TASK gives AgC2N3 (No. 63) (remark: doubtful) a directional harmonic mean hole mass ⟨1/m_h*⟩⁻¹ of 1.084 m₀.

r2SCAN meta-GGA gives Cd2Zn4S5Te (P3) a directional harmonic mean hole mass ⟨1/m_h*⟩⁻¹ of 0.418 m₀.